Computed values

At the transition-state theory on r2SCAN+rVV10 level, the reaction Hf(NMe2)4 → C8H23HfN4* + H* (by C-H scission; Hf(NMe2)4 = tetrakis(dimethylamido)hafnium) at a full inhibitor layer of (dimethylamino)dimethyl(octyl)silane (bound by SiMe2(nOct)(NMe2) → SiC12H28N* + ½ H2; 1.3 per nm²) on bare Cu(111) (1.48 nm² cell, gas at 10 Pa) (remark: not checked against measurements; an unconfirmed saddle; assumes that the H is carried off; the inhibitors move aside, over an unknown barrier; with estimated vibrations) shows a log10(r_net / s⁻¹) per site at 150 °C, competing reactions neglected of -12.9, a log10(r_net / s⁻¹) per site at 250 °C, competing reactions neglected of -11.5 and a log10(r_net / s⁻¹) per site at 350 °C, competing reactions neglected of -10.5.
According to HSE06 on r2SCAN geometries, an O atom (bonded to 1 In and 2 Zn; to 3 In and 2 Zn without the defect; 2.75 Å from the defect) at an O vacancy holding two H (charge +2; as one H on metal and a hydroxyl; the missing O was bonded to 1 In and 3 Zn; nearest metals Zn at 2.0 Å, Zn at 2.3 Å, Zn at 2.4 Å, In at 2.4 Å and Zn at 3.2 Å) in amorphous indium zinc oxide with an atomic In:Zn ratio of 1:3 (remark: such values missed their lab check; a learned potential made the glass) has a nuclear quadrupole coupling constant C_Q of ¹⁷O of 2.42 MHz.
According to r2SCAN, an O vacancy with added 2 F near the interface of amorphous HfO2 on amorphous InGaZnO4 (0.0 Å into the amorphous HfO2 from interface 1) (remark: one site in one model; includes a wider rearrangement of the stack; a lower structure may be missing; not checked against measurements) has a passivation reaction energy at the midgap Fermi level of amorphous InGaZnO₄, chemical potential set by F₂ molecules (negative if exothermic) of -4.89 eV and a passivation reaction energy (negative if exothermic) from 2 HF, releasing H₂, Fermi level at mid-gap of amorphous InGaZnO₄ of 0.74 eV.
According to TASK on r2SCAN geometries, 4H-SiC (P63mc) with Sb on 2.78% of the Si sites (1.3×10²¹ cm⁻³) (periodic array of neutral dopants, site beside 4 C (quasi-cubic), at the undoped r2SCAN lattice, site symmetry 3m, no spin-orbit coupling) (remark: not checked against measurements; another form is close in energy, and other methods may prefer it) has an EF − EC of 0.429 eV.
At the r2SCAN+rVV10 level, the reaction Si-O + HF → Si-F + H-O of one molecule with one Si-O bond in organosilicate glass (SiCOH) with CH3/Si = 1/3 (Si₃₀C₁₀O₅₅H₃₀ model) (site selected as typical, Si–O distance 1.62 Å, first shell of 4 O for the attacked Si and 2 Si for the leaving O, Si–O–Si = 132°) (remark: this method missed its lab check on reaction energies; the glass is a bond-switching model) shows a net reaction energy E_rxn (reference: molecule in vacuum and empty glass matrix, negative values favorable) of -0.19 eV.
According to CCSD(T)//PBE0-D3(BJ), the gas-phase reaction [InH2(OH)]2 → 2 InH2(OH) (remark: not checked against measurements) has a dissociation enthalpy at 298 K of 203.5 kJ mol⁻¹.
At the r2SCAN+rVV10 level, a freestanding Hf₀.₅Zr₀.₅O₂ membrane with (011) faces and 8 cation layers, derived from the polar oIII polymorph (Pca2_1) (P ∥ c, alternating Hf/Zr planes, 3 H₂O(ads)/37 Å² on each face) (remark: not checked against measurements) shows a layer-resolved ECoN, cation layer 7 from the positive (P+) polar surface of 6.6 and a layer-resolved ECoN, cation layer 8 from the positive (P+) polar surface of 6.3.
At the harmonic transition-state theory on optB88-vdW//rev-vdW-DF2 level, the reaction Ti(N(CH3)2)* → Ti(CH3NCH2)* + H* on Al-terminated Al3Ti(110) (remark: the same calculation in rev-vdW-DF2 missed its lab check on barriers; the program warned about an electronic state; the barrier may be too low, as DFT didn't follow the whole path) shows a log10 of the forward rate coefficient in s⁻¹ at 200 °C of 7.6, a log10 of the forward rate coefficient in s⁻¹ at 300 °C of 8.5 and a log10 of the forward rate coefficient in s⁻¹ at 400 °C of 9.1.
According to HSE06 (partly with r2SCAN force constants) + T-matrix and Boltzmann transport, Mg on the Al site in α-Al₂O₃ (space group R3̄c) (charge state -1, free-carrier scattering neglected, directionally averaged) (remark: the same calculation in r2SCAN missed its lab check on dopants that give free carriers; the defect's scattering is probably a little low) has a lattice contribution to the thermal conductivity at 300 K with 1 × 10¹⁷ defects per cm³ of 37.3 W/m-K, a phonon thermal conductivity at 300 K and a defect density of 1 × 10¹⁸ cm⁻³ of 37.3 W/m-K, a lattice thermal conductivity at 300 K for a defect concentration of 1 × 10¹⁹ cm⁻³ of 37.2 W/m-K, a lattice thermal conductivity κL (300 K, 1e20 defects/cm³) of 36.0 W/m-K and a κph (T = 300 K, n_def = 1 × 10²¹ cm⁻³) of 29.7 W/m-K.
According to r2SCAN, a complex of Ge on the Si site and the N vacancy in beta-Si₃N₄ (N site (3 × Si, 1.73–1.74 Å), q = -3) has a 2-atom average of the N net atomic charge (Bader) at 2.2 Å from the defect center of -2.17 e, a 2-atom average of the Si net atomic charge (Bader) at 2.3 Å from the defect center of 2.02 e, a q_Bader(N) for one atom 2.5 Å from the defect center of -2.23 e, a q_Bader(Si) for one atom 3.0 Å from the defect center of 3.11 e, a q_Bader(Si) for one atom 3.1 Å from the defect center of 3.11 e and a q_Bader(N) for one atom 3.2 Å from the defect center of -2.35 e.
According to r2SCAN, an unsupported (100) film with a thickness of 0.61 nm, made of Al₃Sc (space group Pm3̄m) (thickness 3 atomic layers, two Al-terminated surfaces, plus an ordered top-side O adlayer, areal density 6 at./nm²) (remark: this method missed its lab check on elements' work functions) has a WF (avg. of top and bottom faces) of 4.87 eV.
At the ωB97M-V//ωB97X-D3(BJ) level, gaseous NH2Cl (name: chloroamine) shows an E(cation, optimized) − E(cation, neutral geometry) of -0.80 eV.
According to r2SCAN, an O atom (bonded to 2 Ga and 1 Zn; 3.23 Å from the defect) at an O vacancy (charge +2; the missing O was bonded to 1 In, 1 Ga and 2 Zn; nearest metals Zn at 2.2 Å, In at 2.5 Å, Ga at 2.7 Å, Zn at 3.0 Å and In at 3.5 Å) in amorphous InGaZnO4 (cooled at 3 K/ps) (remark: such values missed their lab check; a learned potential made the glass; includes a lasting rearrangement of the glass) has a nuclear quadrupole coupling constant C_Q of ¹⁷O of -4.69 MHz and a quadrupolar asymmetry parameter ηQ of 0.76.
According to r2SCAN + T-matrix and Boltzmann transport, substitutional Mo in Ge-I (neutral defect with 2 unpaired electrons, concentration 1 × 10²⁰ cm⁻³) (remark: this method missed its lab check; leaves out scattering by the defect's spin or reorientation) has a κ_lat(200 K) of 58.8 W/m-K, a κ_lat(400 K) of 31.9 W/m-K and a κ_lat(600 K) of 22.0 W/m-K.
According to r2SCAN+rVV10 with HSE06 band edges, I on the Se site in rhombohedral InSe (3a site, 3-fold coordinated by In, average neighbour distance 2.65 Å, at the chemical potentials giving the lowest formation energy, μ_I = -1.06 eV and μ_Se = -1.31 eV referenced to the elements) (remark: not checked against measurements) has a charge-state +1 formation energy (EF at the VB maximum) of 0.07 eV, a charge-state -1 formation energy (EF at the VB maximum) of 2.71 eV and a formation energy with the Fermi level at midgap of 0.65 eV.
At the r2SCAN+rVV10 level, the etch step (*Si)2(*SiH)Si(OH) + HBr(g) → (*Si)(*SiH)SiBr(OH) + *SiH (HBr breaking the Si-Si back bond) on Si(100) 2×1 with each dimer OH-capped on one atom and H-capped on the other, the OH-capped atoms all on the same side of the row (surface area of 1.18 nm² per cell) shows a ZPE correction to E_ads before reaction of 0.04 eV and a reaction ZPE change, ΔZPE_rxn (product minus separated reactants) of 0.08 eV.